DFT results

At the one-shot HSE06 on r²SCAN+rVV10 orbitals and geometries level, an unsupported 8-cation-layer (011) slab cleaved from ferroelectric o-Hf0.5Zr0.5O2 (Pca21) (polar axis c, Hf and Zr in alternate planes, with 1 × (F⁻ added on the positive face and O replaced by F on the negative face) per 37 Å² cell) (remark: not checked against measurements; the k-mesh can miss a band edge) shows an ionization energy at the positive polar face of 9.03 eV, an ionization energy (IE) at the face with negative polarization charge of 7.00 eV, an E_vac − E_CBM at the positive polar face of 3.70 eV, an electron affinity (negative polarization face) of 1.67 eV and a calculated E_g (counting any surface states) of 5.3 eV.